DFT results

| formula | space group | system | functional | remark | result |
|---|---|---|---|---|---|
| TiB2 | P6/mmm | Al on Ti's site, rich limits set by the pure elements or spontaneous vacancies, ignoring other compounds | optB86b-vdW on r²SCAN geometries | not checked against measurements; may not be converged with the cell's size | solution energy (Ti-rich, Al from bulk Al) 3.38 eV; solution energy (B-rich, Al from bulk Al) 0.09 eV |
| AlRu | Pm-3m, no. 221 | boron trapped by the ruthenium vacancy, B next to 7 Ru and 1 Al, one Al atom moved from its own site to a site of Ru, including the vacancy's formation, B taken from B2H6 with release of H2, removed Ru referred to the pure element | PBEsol on rescaled r²SCAN geometries | not checked against measurements | solution energy (without zero-point energy) 1.84 eV; solution energy (with zero-point energy from r2SCAN) 1.45 eV |
| TiAl3 | I4/mmm | Mg on Al's site, the lowest of the inequivalent sites, rich limits set by the pure elements or spontaneous vacancies, ignoring other compounds | r²SCAN | not checked against measurements | solution energy (Ti-rich, Mg from bulk Mg) 0.48 eV; solution energy (Al-rich, Mg from bulk Mg) 1.06 eV |
| Si2Ti | Fddd, no. 70 | boron trapped by the titanium vacancy, B next to 4 Si and 2 Ti, including the vacancy's formation, B taken from α-rhombohedral B, removed Ti referred to the pure element | RPBE on rescaled r²SCAN geometries | not checked against measurements | solution energy (without zero-point energy) 4.21 eV |